Task: estimate the PBE0@PBE result for the (100) facet of o-hafnia (Pca21) (10.5-Å-thick slab).
Answer: theoretical bandgap energy 6.67 eV
As measured, bulk HfO2 (monoclinic, P21/c) has a band gap of 5.8 eV.